aluminum nitride, Ca incorporated on the Al sublattice neighboring Sc incorporated on the Al sublattice, charge +1, spin 1, about Cs symmetry, nucleus: Al with 4 N at 1.85 to 1.91 Å, 1.91 Å from the atom with the most spin, mean of 2 alike by DD-PBE0 on HSE06 geometries (remark: the isotropic part lacks core polarization) → ²⁷Al Fermi contact coupling A_iso -13.9 MHz, b(²⁷Al) = (A_∥ − A_iso)/2 0.38 MHz